First-principles data

At the GAM level, AgBiS2 (P4mm) (remark: without LO-TO splitting) shows a highest zone-center phonon of 312 cm-1.

At the MACE-MPA-0 (machine-learned potential) level, PtPdV2Ge2 (Pmc21) (remark: not the ground state; without LO-TO splitting) shows a highest zone-center phonon of 243 cm-1.

At the MACE-MPA-0 (machine-learned potential) level, Ga2Ru2Sr (I4/mmm) (remark: without LO-TO splitting) shows a highest zone-center phonon of 213 cm-1.

At the DFT-PBEsol level, V5NiSi2 (P-4m2) (remark: without LO-TO splitting) shows a highest zone-center phonon of 398 cm-1.

At the DFT-HSE06 level, Sn4Cu2Ni (C2/m) (remark: without LO-TO splitting) shows a highest zone-center phonon of 233 cm-1.

At the DFT-HSE06 level, SnHf2 (P63/mmc) (remark: without LO-TO splitting) shows a highest zone-center phonon of 181 cm-1.

According to HSE12, YRh2B2C (I4/mmm) (at 20 GPa) (remark: without LO-TO splitting) has a highest zone-center phonon of 1423 cm-1.

According to SevenNet-0 (machine-learned potential), CdBa2F6 (I4/mmm) (remark: without LO-TO splitting) has a highest zone-center phonon of 402 cm-1.